Calculated properties

* Cl substituting for Al at the (112)[1-10] symmetric tilt grain boundary in θ-CuAl2, substituting for Al 0.8 Å from the boundary plane, one solute atom per 0.83 nm²: r2SCAN meta-GGA (remark: not checked against measurements; the solute relaxes over 1 Å off that site) E_seg vs. substitutional solute in bulk CuAl2 (E_seg < 0: segregation favored) -0.80 eV